Simulation summary

Q: What does r2SCAN+U shifted to the HSE06 gap give for CaFe(SO4)2 (C2/m)?
A: The 589 nm refractive index along an indicatrix axis inclined at 4° to b is 1.66, the refractive index n at 10° from [100] (λ = 589 nm) is 1.66 and the 589 nm index of refraction with vibration direction nearly normal to (001) is 1.68.